Computed values

## Ge, V_Ge–N_Ge, energetically preferred configuration in each charge state
r²SCAN results
relaxation volume at charge -2, Fermi level at the top of the valence band: -33.7 Å³
ΔV_rel (q = -2, EF = EC): -48.6 Å³
(dE_f/dε_∥)_min over orientations, (001) biaxial strain, tension positive, q = -2, EF = E_VBM: 175 meV/%
maximum dE_f/dε over defect orientations for biaxial tensile strain in the (001) plane, q = -2, EF at the VBM: 240 meV/%
strain derivative of the defect formation energy for uniaxial stress along [110] (tensile strain positive), charge state -2, EF at the VBM, minimum over defect orientations: 37 meV/%
max. dE_f/dε over orientations (uniaxial stress ∥ [110], tensile ε > 0, q = -2, EF = E_VBM): 199 meV/%

## alpha-Al₂O₃, Zn_Al–Hf_Al, energetically preferred configuration in each charge state
DD-r2SCAN results
remark: not checked against measurements
relaxation volume of the defect with charge 0: 15.4 Å³
biaxial strain coefficient of the formation energy, (001) plane, tensile strain positive, charge state q = 0: -473 meV/%
formation energy change per unit tensile strain under [100] uniaxial stress, defect charge 0: -167 meV/%

## 4H-SiC (P63mc), Ge on Si's site next to a vacancy of C, in its lowest form at each charge
r²SCAN results
remark: not checked against measurements
relaxation volume at charge +2, Fermi level at the top of the valence band: 2.2 Å³
ΔV_rel (q = +2, EF = EC): 2.9 Å³
strain derivative of the defect formation energy, dE_f/dε, for biaxial tension in the (001) plane, q = +2, EF at the VBM: -95 meV/%
strain derivative of the defect formation energy for uniaxial stress along [100] (tensile strain positive), charge state +2, EF at the VBM, minimum over defect orientations: -62 meV/%
max. dE_f/dε over orientations (uniaxial stress ∥ [100], tensile ε > 0, q = +2, EF = E_VBM): -26 meV/%

## Al1 N1, V_N–S_N, energetically preferred configuration in each charge state
HSE06 results
remark: not checked against measurements
relaxation volume at charge -1, Fermi level at the top of the valence band: 14.4 Å³
ΔV_rel (q = -1, EF = EC): 7.4 Å³
strain derivative of the defect formation energy, dE_f/dε, for biaxial tension in the (001) plane, q = -1, EF at the VBM: -331 meV/%
strain derivative of the defect formation energy for uniaxial stress along [100] (tensile strain positive), charge state -1, EF at the VBM, minimum over defect orientations: -173 meV/%
max. dE_f/dε over orientations (uniaxial stress ∥ [100], tensile ε > 0, q = -1, EF = E_VBM): -71 meV/%

## Hf1 O4 Zr1 (Pc, No. 7), Y_Zr–N_O, ordered alloy, ground-state structure in each charge state
HSE06 results
remark: not checked against measurements
relaxation volume of the defect with charge 0: 10.0 Å³
biaxial strain coefficient of the formation energy, (001) plane, tensile strain positive, charge state q = 0: -142 meV/%
formation energy change per unit tensile strain under [100] uniaxial stress, defect charge 0: 36 meV/%

## monoclinic Ga₂O₃, Mg_Ga–Be_Ga, energetically preferred configuration in each charge state
r²SCAN results
remark: the pair may not be bound; not checked against measurements
relaxation volume at charge -2, Fermi level at the top of the valence band: -3.0 Å³
ΔV_rel (q = -2, EF = EC): -17.5 Å³
strain derivative of the defect formation energy, dE_f/dε, for biaxial tension in the (001) plane, q = -2, EF at the VBM: 37 meV/%
dE^f/dε under [100] uniaxial tension, charge state -2, EF = EV: -11 meV/%

## Ni1 Si2 (Fm3̄m, No. 225), Heᵢ, energetically preferred site, He with 8 Si and 6 Ni neighbors
r²SCAN results
remark: rough, from a coarse k-mesh
Ω_rel: 4.3 Å³

## HfO2 (Pca21), Si on Hf's site next to Y on Hf's site, in its lowest form at each charge
r²SCAN results
remark: the pair may not be bound; not checked against measurements
relaxation volume at charge -3, Fermi level at the top of the valence band: 16.3 Å³
ΔV_rel (q = -3, EF = EC): 11.0 Å³
strain derivative of the defect formation energy, dE_f/dε, for biaxial tension in the (001) plane, q = -3, EF at the VBM: -364 meV/%
dE^f/dε under [100] uniaxial tension, charge state -3, EF = EV: -65 meV/%

## zinc-blende SiGe (F-43m), Fe on Si's site, an ordered alloy, in its lowest form at each charge
r²SCAN results
remark: not checked against measurements
relaxation volume at charge -2, Fermi level at the top of the valence band: 2.7 Å³
ΔV_rel (q = -2, EF = EC): 8.3 Å³
(dE_f/dε_∥)_min over orientations, (001) biaxial strain, tension positive, q = -2, EF = E_VBM: -30 meV/%
maximum dE_f/dε over defect orientations for biaxial tensile strain in the (001) plane, q = -2, EF at the VBM: 4 meV/%
strain derivative of the defect formation energy for uniaxial stress along [110] (tensile strain positive), charge state -2, EF at the VBM, minimum over defect orientations: -14 meV/%
max. dE_f/dε over orientations (uniaxial stress ∥ [110], tensile ε > 0, q = -2, EF = E_VBM): 2 meV/%

## Ga1 P1, V_Ga–Cd_Ga, energetically preferred configuration in each charge state
HSE06 results
remark: the pair may not be bound; an unsure charge correction; not checked against measurements
relaxation volume at charge -4, Fermi level at the top of the valence band: -1.8 Å³
ΔV_rel (q = -4, EF = EC): 11.1 Å³

## beta-Si3N4 (P63/m), Ge on Si's site next to Hf on Si's site, in its lowest form at each charge
r²SCAN results
remark: not checked against measurements
relaxation volume at charge -2, Fermi level at the top of the valence band: 16.5 Å³
ΔV_rel (q = -2, EF = EC): 11.9 Å³
strain derivative of the defect formation energy, dE_f/dε, for biaxial tension in the (001) plane, q = -2, EF at the VBM: -613 meV/%
strain derivative of the defect formation energy for uniaxial stress along [100] (tensile strain positive), charge state -2, EF at the VBM, minimum over defect orientations: -271 meV/%
max. dE_f/dε over orientations (uniaxial stress ∥ [100], tensile ε > 0, q = -2, EF = E_VBM): -85 meV/%

## HfSiO4 (I41/amd), P on Si's site next to Si on Hf's site, in its lowest form at each charge
DD-r2SCAN results
remark: not checked against measurements
relaxation volume at charge -1, Fermi level at the top of the valence band: 7.3 Å³
ΔV_rel (q = -1, EF = EC): 3.4 Å³
strain derivative of the defect formation energy, dE_f/dε, for biaxial tension in the (001) plane, q = -1, EF at the VBM: -173 meV/%
strain derivative of the defect formation energy for uniaxial stress along [100] (tensile strain positive), charge state -1, EF at the VBM, minimum over defect orientations: -86 meV/%
max. dE_f/dε over orientations (uniaxial stress ∥ [100], tensile ε > 0, q = -1, EF = E_VBM): -77 meV/%

## cubic ZnS, Hᵢ–Ag_Zn, energetically preferred configuration in each charge state
HSE06 results
remark: the pair may not be bound; not checked against measurements
relaxation volume at charge -2, Fermi level at the top of the valence band: 13.4 Å³
ΔV_rel (q = -2, EF = EC): -6.8 Å³
(dE_f/dε_∥)_min over orientations, (001) biaxial strain, tension positive, q = -2, EF = E_VBM: -53 meV/%
maximum dE_f/dε over defect orientations for biaxial tensile strain in the (001) plane, q = -2, EF at the VBM: -50 meV/%
strain derivative of the defect formation energy for uniaxial stress along [110] (tensile strain positive), charge state -2, EF at the VBM, minimum over defect orientations: -38 meV/%
max. dE_f/dε over orientations (uniaxial stress ∥ [110], tensile ε > 0, q = -2, EF = E_VBM): -13 meV/%

## Ca1 F2 (Fm3̄m, No. 225), V_Ca–Zn_Ca, lowest-energy structure on the migration pathway
GGA-PBEsol results
remark: a rival form or path lies close; not checked against measurements
relaxation volume at charge -2, Fermi level at the top of the valence band: 10.9 Å³
ΔV_rel (q = -2, EF = EC): -10.7 Å³

## alpha-quartz SiO₂ (P3₂21, No. 154), Liᵢ–Al_Si, energetically preferred configuration in each charge state
HSEsol results
remark: not checked against measurements
relaxation volume of the defect with charge 0: 16.1 Å³
biaxial strain coefficient of the formation energy, (001) plane, tensile strain positive, charge state q = 0: -73 meV/%
strain sensitivity of the defect formation energy under [100] uniaxial tensile stress, signed minimum over orientations (q = 0): -42 meV/%
dE_f/dε for uniaxial stress ∥ [100] (ε > 0 in tension, q = 0, max. over orientations): -12 meV/%

## cubic Sc₂O₃, Inᵢ, lowest-energy structure on the migration pathway
HSE06 results
remark: a rival form or path lies close; not checked against measurements
relaxation volume at charge +1, Fermi level at the top of the valence band: 18.4 Å³
ΔV_rel (q = +1, EF = EC): 19.7 Å³